DFT results

r2SCAN+rVV10 predicts that Al<sub>0.65</sub>Si<sub>0.35</sub>O<sub>0.67</sub>N<sub>0.67</sub> glass (remark: a learned potential made the glass) has an electronic dielectric constant of 3.42 and a static dielectric constant of 8.86.
r2SCAN+rVV10 gives amorphous Hf38La33Si29 oxide (remark: a learned potential made the glass) a density of 6.29 g/cm³.